| crystal | symmetry | system | expt. | theory | remark | result |
|---|---|---|---|---|---|---|
| BaCa₂S₃ | P3̄m1 | - | - | AM05 | - | orientationally averaged effective hole mass (harmonic average) 0.471 mₑ |
| Cd₃MnTe₄ | Pmm2 | ε_biax = +1.5% in the (001) plane | - | r2SCAN+rVV10 | - | orientationally averaged effective hole mass (harmonic average) 0.299 mₑ; maximum site-projected spin moment 4.405 μB |
| SnSiC₂ | P3m1 | - | - | GLLB-SC | - | orientationally averaged effective hole mass (harmonic average) 0.447 mₑ |
| SnGe4SeTe4 | Cm | - | - | r2SCAN | doubtful | orientationally averaged effective hole mass (harmonic average) 0.202 mₑ |
| YScSi2O7 | C2 | - | - | LDA | doubtful | orientationally averaged effective hole mass (harmonic average) 2.295 mₑ |
| TiGeSiO6 | P2 | - | - | mBJ | doubtful | orientationally averaged effective hole mass (harmonic average) 3.284 mₑ |
| Pb₅STe₄ | I4/mmm | - | - | SCAN | - | orientationally averaged effective hole mass (harmonic average) 0.127 mₑ |
| 8H-ZnS | - | (0001) plane strained biaxially by -3%, remaining dimensions unchanged | unstrained ZnS (wurtzite, P63mc): hole mass = 0.6 m_e | PBE | - | orientationally averaged effective hole mass (harmonic average) 0.433 mₑ; strain-induced change in total energy 22.23 meV atom⁻¹; mean in-plane normal stress in the tension-positive convention -5.849 GPa |
| Cs₂NaAlCl₆ | Fm3̄m | - | - | optB88-vdW | doubtful | orientationally averaged effective hole mass (harmonic average) 1.644 mₑ |
| HfZr3O8 | Amm2 | -1% biaxial strain in the (001) plane | - | PBEsol | - | orientationally averaged effective hole mass (harmonic average) 1.219 mₑ |
| BaMgTi₂O₆ | Pmm2 | - | - | BLYP | doubtful | orientationally averaged effective hole mass (harmonic average) 1.633 mₑ |
| Tl₂Y₂S₃O | Pm | ε_biax = +1% in the (001) plane | - | PBEsol | - | orientationally averaged effective hole mass (harmonic average) 0.413 mₑ; strain-induced change in total energy 1.483 meV atom⁻¹; mean in-plane normal stress in the tension-positive convention 1.075 GPa |
| Ta₃VO₁₀ | Pm | - | - | LDA | - | orientationally averaged effective hole mass (harmonic average) 2.552 mₑ |
| Sc₂O₂Se | I4/mmm | at 10 GPa | - | rev-vdW-DF2 | - | orientationally averaged effective hole mass (harmonic average) 0.465 mₑ |
| Sc₄InN₅ | R3̄m | ε_biax = +2% in the (0001) plane | - | WC | - | orientationally averaged effective hole mass (harmonic average) 0.587 mₑ |
| TlBr | F4̄3m | - | TlBr (cubic, Pm-3m): hole mass = 0.7 m_e (polaron) | revPBE | - | orientationally averaged effective hole mass (harmonic average) 1.516 mₑ |
| SnSi₇C₈ | P3m1 | shear strain of +6.75% between the [112̄0] and [0001] directions | - | GFN1-xTB (tight binding) | - | orientationally averaged effective hole mass (harmonic average) 1.448 mₑ; strain-induced change in total energy 16.13 meV atom⁻¹; shear stress 6.643 GPa |
| Zn₅S₄Se | I4̄m2 | - | - | PBEsol | - | orientationally averaged effective hole mass (harmonic average) 0.354 mₑ |
| SbNbC₂ | - | isolated sheet | - | PBE | - | orientationally averaged effective hole mass (harmonic average) 0.667 mₑ |
| Ga₄P₃As | Cm | ε_[010] = -3%, uniaxial | - | SCAN | - | orientationally averaged effective hole mass (harmonic average) 0.193 mₑ |
| AgBr | Cmcm | at the lattice parameters of InBr | unstrained AgBr (Fm-3m): hole mass = 1.1 m_e | PBE | doubtful | orientationally averaged effective hole mass (harmonic average) 1.305 mₑ |
| WMoTe₄ | P6̄m2 | at 1.5 GPa | - | rev-vdW-DF2 | doubtful | orientationally averaged effective hole mass (harmonic average) 1.386 mₑ |
| monoclinic HfO₂ | P2₁/c | - | - | PBEsol | doubtful | orientationally averaged effective hole mass (harmonic average) 2.569 mₑ |
| CuI | P3m1 | (0001) plane strained biaxially by +2%, remaining dimensions unchanged | unstrained CuI (F-43m): hole mass = 1.4 m_e (from emission band temperature shift, exciton-electron collision emission) | PBE+D3 | - | orientationally averaged effective hole mass (harmonic average) 0.728 mₑ |